Compound; Symmetry; Method; Result
C14H14Br4Hg2S2; C2/c; r2SCAN+rVV10; "average partial charge on mercury by Bader partitioning 0.69 e; average partial charge on carbon by Bader partitioning -0.06 e; average partial charge on hydrogen by Bader partitioning 0.07 e; average partial charge on sulfur by Bader partitioning 0.04 e; average partial charge on bromine by Bader partitioning -0.41 e"
tetragonal NiLaAs2; I-4m2, no. 119; r2SCAN meta-GGA; "average partial charge on lanthanum by Bader partitioning 1.59 e; average partial charge on nickel by Bader partitioning -0.16 e; average partial charge on arsenic by Bader partitioning -0.71 e"
Cs3Na2Cl5; Immm; r2SCAN+rVV10; "average partial charge on cesium by Bader partitioning 0.85 e; average partial charge on sodium by Bader partitioning 0.88 e; average partial charge on chlorine by Bader partitioning -0.86 e"
V2RhAl2; I4/mmm; r2SCAN meta-GGA; "average partial charge on vanadium by Bader partitioning 0.03 e; average partial charge on rhodium by Bader partitioning -2.49 e; average partial charge on aluminum by Bader partitioning 1.22 e"
Li3PdSc3O8; R-3m; r2SCAN meta-GGA; "average partial charge on lithium by Bader partitioning 0.91 e; average partial charge on palladium by Bader partitioning 1.38 e; average partial charge on scandium by Bader partitioning 2.06 e; average partial charge on oxygen by Bader partitioning -1.28 e"
YP5O14; C2/c; r2SCAN meta-GGA; "average partial charge on yttrium by Bader partitioning 2.44 e; average partial charge on phosphorus by Bader partitioning 3.88 e; average partial charge on oxygen by Bader partitioning -1.56 e"
Gd2SiO5; C2/c; r2SCAN meta-GGA; "average partial charge on gadolinium by Bader partitioning 2.21 e; average partial charge on silicon by Bader partitioning 3.31 e; average partial charge on oxygen by Bader partitioning -1.54 e"
YNiPdIn; F-43m; r2SCAN meta-GGA; "average partial charge on yttrium by Bader partitioning 1.66 e; average partial charge on nickel by Bader partitioning -0.69 e; average partial charge on palladium by Bader partitioning -1.05 e; average partial charge on indium by Bader partitioning 0.08 e"
triclinic Fe3F8·2H2O; P-1, no. 2; r2SCAN+U; "average partial charge on iron by Bader partitioning 1.99 e; average partial charge on oxygen by Bader partitioning -1.24 e; average partial charge on hydrogen by Bader partitioning 0.64 e; average partial charge on fluorine by Bader partitioning -0.75 e"
orthorhombic thallium cobalt trichloride; Pbca, no. 61; r2SCAN+U; "average partial charge on thallium by Bader partitioning 0.81 e; average partial charge on cobalt by Bader partitioning 1.26 e; average partial charge on chlorine by Bader partitioning -0.69 e"
monoclinic In5ScLa6; P2/m, no. 10; r2SCAN meta-GGA; "average partial charge on lanthanum by Bader partitioning 0.99 e; average partial charge on scandium by Bader partitioning 0.64 e; average partial charge on indium by Bader partitioning -1.31 e"
orthorhombic Ir5Ti2Si; Pbam, no. 55; r2SCAN meta-GGA; "average partial charge on titanium by Bader partitioning 1.63 e; average partial charge on iridium by Bader partitioning -0.87 e; average partial charge on silicon by Bader partitioning 1.07 e"
monoclinic Zn2RbCs3Ge2; Pm, no. 6; r2SCAN meta-GGA; "average partial charge on cesium by Bader partitioning 0.66 e; average partial charge on rubidium by Bader partitioning 0.71 e; average partial charge on zinc by Bader partitioning -0.17 e; average partial charge on germanium by Bader partitioning -1.18 e"
orthorhombic Fe2B7; Pbam, no. 55; r2SCAN meta-GGA; "average partial charge on iron by Bader partitioning 0.54 e; average partial charge on boron by Bader partitioning -0.15 e"
triclinic strontium iron tungstate; P-1, no. 2; r2SCAN+U; "average partial charge on strontium by Bader partitioning 1.64 e; average partial charge on iron by Bader partitioning 1.52 e; average partial charge on tungsten by Bader partitioning 3.16 e; average partial charge on oxygen by Bader partitioning -1.33 e"
tetragonal Fe12Ti; I4/mmm, no. 139; r2SCAN meta-GGA; "average partial charge on titanium by Bader partitioning 1.41 e; average partial charge on iron by Bader partitioning -0.12 e"